Computed values

pristine Ir(111), surface Ir atom (bonded to 9 Ir, and to Ta of the adsorbate; 0.1 Å above the adsorbate-free surface's top heavy atom) beside intact adsorbed TaF5, surface concentration Γ = 0.98 nm⁻² by RPBE ΔSCF on r²SCAN+rVV10 geometries (remark: its lab check passed, but had no case like this) => core-level Ir 4f7/2 binding energy (from the Fermi level, calibrated to one measured line) 60.28 eV, core-level Ir 4f7/2 binding-energy shift (relative to the substrate's own line) -0.53 eV
monoclinic HfO$_{2}$(010) sandwiched between W(110) electrodes, O atom (bonded to 4 Hf at 2.15 to 2.74 Å; 2.0 Å from the defect's centre; 3.9 Å into the monoclinic HfO2(010) from the electrode's outer plane) at an O vacancy (4.4 Å into the monoclinic HfO2(010) from the electrode's outer plane) in a stack by PBEsol ΔSCF on r²SCAN geometries (remark: atoms' shifts narrowly missed their lab check; one small model of the interface; a lower structure may be missing) => core-level O 1s binding-energy shift (relative to the same atom without the defect) 0.21 eV, initial-state part of the O 1s shift (relative to the same atom without the defect) 0.38 eV, final-state (screening) part of the O 1s shift (relative to the same atom without the defect) -0.17 eV
the reaction Ru(PhEt)(chd)* → Ru(chd)* + PhEt* on Ru(0001) precovered with 7.5 O per nm², 1.59 nm² cell, PhEt: ethylbenzene, chd: 1,3-cyclohexadiene by RPBE//rev-vdW-DF2 (remark: the reactant is unbound in this method, so this means little) => activation barrier from the adsorbed reactant 0.39 eV
fluorine substituting for oxygen in amorphous indium zinc oxide with In:Zn = 5:1 by HISS (remark: a learned potential made the glass; not checked against measurements; the sites that gave a value needn't be typical; some of the neutral vacancies are shallow in r2SCAN, and may ionise in a larger cell) => standard deviation over sites of the Fermi level, counted upwards from the conduction band minimum, at which the ion takes two electrons and parts into a neutral O vacancy and a distant ion (charge +1) 0.48 eV
second intermediate in the aqueous cleavage of the Ge-Ge bond of Ge(GeH3)(OH)F-GeH3 (a cluster model of germanium) by OH⁻, 3 further explicit waters, etchant at 1 mol/L, associative path; at this point: with the bond broken and a new group on the center by ωB97M-V/SMD//B3LYP-D4 => intrinsic atomic orbital charge on the central Ge 1.39 e, intrinsic atomic orbital charge on the leaving Ge -0.39 e
an O vacancy near the interface of amorphous La2O3 on amorphous SiO2, 1.6 Å into the amorphous SiO2 from interface 1 by r2SCAN (remark: one site in one model; a metastable level in HSE06; a nearby site is lower; a lower state of another sort isn't counted; the same calculation in HSE06 missed its lab check) => transition level above valence band of amorphous La2O3 (+1/0) 0.05 eV
beta-Si3N4 in P63/m, interstitial Au, charge +1, no free-carrier scattering, 1e20 defects/cm³ by HSE06 (partly with r²SCAN force constants) + T-matrix and Boltzmann transport (remark: the same calculation in r2SCAN missed its lab check on dopants that give free carriers; the defect's scattering is probably a little low; this method makes the pure crystal's conductivity far too high) => mean phonon-defect scattering rate (2 THz) 15 ns⁻¹, mean phonon-defect scattering rate (3 THz) 410 ns⁻¹, mean phonon-defect scattering rate (4 THz) 37 ns⁻¹, mean phonon-defect scattering rate (6 THz) 36 ns⁻¹, mean phonon-defect scattering rate (8 THz) 23 ns⁻¹, mean phonon-defect scattering rate (12 THz) 31 ns⁻¹
amorphous InGaZnO4 (cooled at 3 K/ps), O atom (bonded to 1 In, 1 Ga and 1 Zn; 2.83 Å from the defect) at an O vacancy with one H 2.2 Å away (charge -1; as H on metal; the missing O was bonded to 2 Ga and 1 Zn; the metals nearest to the vacant site are Ga at 1.6 Å, Ga at 1.6 Å, Zn at 2.1 Å, Ga at 3.2 Å and Zn at 3.4 Å) by LAK on r²SCAN geometries (remark: such values missed their lab check; a learned potential made the glass; metals trap two of the electrons, and in HSE06 such forms are almost never as stable as charge +1) => quadrupole coupling C_Q of ¹⁷O -4.63 MHz